DFT results

* C on N's site with added H near the interface of Si3N4 on the polar faces of GaN, 3.9 Å into the GaN from its (0001) gallium-face interface with Si₃N₄ (interface 1): HSE06 (remark: one site in one model; not checked against measurements) binding energy of H relative to a free H atom (positive if bound), charge state 0 before and after binding 3.35 eV, H binding energy E_b (free-atom reference, E_F at the GaN VBM, positive = bound) 3.35 eV, H removal energy referenced to the free atom at E_F = (E_c + E_v)/2 of GaN (positive if bound) 2.65 eV, hydrogen binding energy referenced to the isolated atom in the n-type limit (Fermi energy at the CBM of GaN, positive if favorable) 1.04 eV
* carbon substituting for oxygen together with added hydrogen near the amorphous SiO₂/amorphous InGaZnO₄ interface, 1.7 Å deep in a-InGaZnO₄, measured from interface 1: HSE06 (remark: one site in one model; not checked against measurements) binding energy of H relative to a free H atom (positive if bound), charge state -1 before and after binding 4.18 eV